Formula & Case & Theory & Remark & Intrinsic coercive field from the path's steepest slope (forward) [MV/cm] & Intrinsic coercive field from the path's steepest slope (backward) [MV/cm] \\
\hline
lithium- and titanium-codoped wurtzite GaN, with 4.17% and 8.33% of cation sites occupied, respectively & stress-free, one quasi-random Ga42Ti4Li2N48 cell, uniform polarization reversal through the layered hexagonal structure & r2SCAN & the same calculation in r2SCAN+rVV10 missed its lab check; real films switch at far lower fields & 34.9 & 34.5 \\
polar orthorhombic (Pca21) Hf0.5Zr0.5O2 & (101) film at +1% biaxial strain, one quasi-random Hf16Zr16O64 cell, uniform polarization reversal through the tetragonal structure & PBEsol & the same calculation in r2SCAN+rVV10 missed its lab check; real films switch at far lower fields & 13.2 & 13.2 \\
Y,Nb-codoped polar orthorhombic HfO$_2$ (Pca2₁) with 6.25% Y and 6.25% Nb on the cation sites & (001) film at -2% biaxial strain, one quasi-random Hf28Y2Nb2O64 cell, uniform polarization reversal with the polar and spacer layers swapping roles & r2SCAN & the same calculation in r2SCAN+rVV10 missed its lab check; real films switch at far lower fields & 16.4 & 17.5 \\
Pca2₁ Hf$_{0.5}$Zr$_{0.5}$O$_2$ with 3.12% Ba on cation sites, compensated by vacancies on 1.56% of O sites & (111) film at +1% biaxial strain, one quasi-random Zr16Hf15BaO63 cell, uniform polarization reversal with oxygen crossing the cation planes, through Pbcm & PBEsol & the same calculation in r2SCAN+rVV10 missed its lab check; real films switch at far lower fields & 17.6 & 16.3 \\
HfO$_2$ (Pca2₁) doped with Ti at 12.5% of the cation sublattice & (111) film at +2% biaxial strain, one quasi-random Hf28Ti4O64 cell, uniform polarization reversal with oxygen crossing the cation planes, through Pbcm & PBEsol & the same calculation in r2SCAN+rVV10 missed its lab check; real films switch at far lower fields & 15.3 & 16.6 \\
Pca2₁ Hf$_{0.75}$Zr$_{0.25}$O$_2$ with 6.25% Mg on cation sites, compensated by vacancies on 3.12% of O sites & stress-free, one quasi-random Hf23Zr7Mg2O62 cell, uniform polarization reversal with oxygen crossing the cation planes, through Pbcm & LDA & the same calculation in r2SCAN+rVV10 missed its lab check; real films switch at far lower fields & 23.0 & 16.7 \\
HfO$_2$ (Pca2₁) doped with Ce at 12.5% of the cation sublattice & (111) film at -2% biaxial strain, one quasi-random Hf28Ce4O64 cell, uniform polarization reversal with the polar and spacer layers swapping roles & LDA & the same calculation in r2SCAN+rVV10 missed its lab check; real films switch at far lower fields & 9.8 & 7.5 \\
wurtzite AlN with Mg on 8.33% of the cation sites and Hf on 8.33% of the cation sites & (0001) film at +3% biaxial strain, one quasi-random Al40Mg4Hf4N48 cell, uniform polarization reversal through the layered hexagonal structure & r2SCAN & the same calculation in r2SCAN+rVV10 missed its lab check; real films switch at far lower fields & 16.6 & 16.4 \\
polar orthorhombic (Pca21) ZrO2 with Ga on 6.25% of the cation sites and compensating vacancies on 1.56% of the O sites & (001) film at -3% biaxial strain, one quasi-random Zr30Ga2O63 cell, uniform polarization reversal with oxygen crossing the cation planes, through Pbcm & r2SCAN+rVV10 & this method missed its lab check; real films switch at far lower fields & 12.0 & 9.5 \\
polar Pca2₁ phase of ZrO$_2$ doped with N on 3.12% of anion sites and compensated by vacancies on 1.56% of O sites & (111) film at +2% biaxial strain, Zr32O61N2 cell, uniform polarization reversal with the polar and spacer layers swapping roles & r2SCAN+rVV10 & this method missed its lab check; real films switch at far lower fields & 6.7 & 3.8 \\
Pca2₁ HfO$_2$ with 6.25% Er on cation sites, compensated by vacancies on 1.56% of O sites & (001) film at -2% biaxial strain, one quasi-random Hf30Er2O63 cell, uniform polarization reversal with the polar and spacer layers swapping roles & PBEsol & the same calculation in r2SCAN+rVV10 missed its lab check; real films switch at far lower fields & 13.9 & 11.1 \\
polar orthorhombic (Pca21) ZrO2 with N on 1.56% of the anion sites and F on 1.56% of the anion sites & stress-free, Zr32O62NF cell, uniform polarization reversal through the tetragonal structure & r2SCAN+rVV10 & this method missed its lab check; real films switch at far lower fields & 11.1 & 10.4 \\
o-ZrO$_2$ (Pca2₁, polar) & (101) film at -3% biaxial strain, uniform polarization reversal with the polar and spacer layers swapping roles & r2SCAN & the same calculation in r2SCAN+rVV10 missed its lab check; real films switch at far lower fields & 8.7 & 8.8 \\
Mg,Ta-codoped polar orthorhombic Hf$_{0.5}$Zr$_{0.5}$O$_2$ (Pca2₁) with 6.25% Mg and 12.5% Ta on the cation sites & stress-free, one quasi-random Hf13Zr13Ta4Mg2O64 cell, uniform polarization reversal through the tetragonal structure & PBEsol & the same calculation in r2SCAN+rVV10 missed its lab check; the tetragonal structure is distorted; real films switch at far lower fields & 11.0 & 12.1 \\
polar orthorhombic (Pca21) HfO2 with La on 6.25% of the cation sites and Nb on 6.25% of the cation sites & (001) film at -2% biaxial strain, one quasi-random Hf28La2Nb2O64 cell, uniform polarization reversal with oxygen crossing the cation planes, through Pbcm & LDA & the same calculation in r2SCAN+rVV10 missed its lab check; real films switch at far lower fields & 18.9 & 17.3 \\
Pca2₁ HfO$_2$ with 6.25% La on cation sites, compensated by vacancies on 1.56% of O sites & (111) film at -2% biaxial strain, one quasi-random Hf30La2O63 cell, uniform polarization reversal through the tetragonal structure & PBEsol & the same calculation in r2SCAN+rVV10 missed its lab check; real films switch at far lower fields & 8.0 & 6.6 \\
cation–anion codoped Pca2₁ Hf$_{0.5}$Zr$_{0.5}$O$_2$ (Sc on 6.25% of cation sites, H on 3.12% of anion sites) & stress-free, one quasi-random Hf15Zr15Sc2O62H2 cell, uniform polarization reversal with the polar and spacer layers swapping roles & r2SCAN & the same calculation in r2SCAN+rVV10 missed its lab check; another path to the same state is lower; real films switch at far lower fields & 15.7 & 12.4 \\
Al,W-codoped polar orthorhombic HfO$_2$ (Pca2₁) with 12.5% Al and 6.25% W on the cation sites & stress-free, one quasi-random Hf26Al4W2O64 cell, uniform polarization reversal with the polar and spacer layers swapping roles & r2SCAN+rVV10 & this method missed its lab check; real films switch at far lower fields & 6.7 & 11.4 \\
Pca2₁ ZrO$_2$ with 6.25% In on cation sites, compensated by vacancies on 1.56% of O sites & (001) film at -2% biaxial strain, one quasi-random Zr30In2O63 cell, uniform polarization reversal through the tetragonal structure & PBEsol & the same calculation in r2SCAN+rVV10 missed its lab check; real films switch at far lower fields & 7.9 & 8.8 \\
calcium- and titanium-codoped wurtzite Al$_{0.67}$Sc$_{0.33}$N, with 4.17% and 4.17% of cation sites occupied, respectively & stress-free, one quasi-random Al28Sc16Ti2Ca2N48 cell, uniform polarization reversal through the layered hexagonal structure & r2SCAN+rVV10 & this method missed its lab check; probably an upper bound; real films switch at far lower fields & 10.4 & 9.5 \\
cation–anion codoped Pca2₁ ZrO$_2$ (Sc on 3.12% of cation sites, H on 1.56% of anion sites) & stress-free, one quasi-random Zr31ScO63H cell, uniform polarization reversal with the polar and spacer layers swapping roles & r2SCAN & the same calculation in r2SCAN+rVV10 missed its lab check; another path to the same state is lower; real films switch at far lower fields & 14.6 & 13.0 \\
Sr,Ta-codoped polar orthorhombic HfO$_2$ (Pca2₁) with 3.12% Sr and 6.25% Ta on the cation sites & stress-free, one quasi-random Hf29Ta2SrO64 cell, uniform polarization reversal through the tetragonal structure & r2SCAN+rVV10 & this method missed its lab check; real films switch at far lower fields & 16.0 & 16.0 \\
strontium- and germanium-codoped wurtzite AlN, with 12.5% and 12.5% of cation sites occupied, respectively & stress-free, one quasi-random Al36Sr6Ge6N48 cell, uniform polarization reversal through the layered hexagonal structure & r2SCAN & the same calculation in r2SCAN+rVV10 missed its lab check; real films switch at far lower fields & 43.5 & 39.8 \\
Sc,W-codoped polar orthorhombic HfO$_2$ (Pca2₁) with 12.5% Sc and 6.25% W on the cation sites & stress-free, one quasi-random Hf26Sc4W2O64 cell, uniform polarization reversal through the tetragonal structure & LDA & the same calculation in r2SCAN+rVV10 missed its lab check; the tetragonal structure is distorted; real films switch at far lower fields & 17.8 & 15.5 \\
Se-substituted polar orthorhombic ZrO$_2$ (Pca2_1) with Se on 3.12% of the anion sites & stress-free, Zr32O62Se2 cell, uniform polarization reversal with the polar and spacer layers swapping roles & LDA & the same calculation in r2SCAN+rVV10 missed its lab check; real films switch at far lower fields & 14.6 & 9.5 \\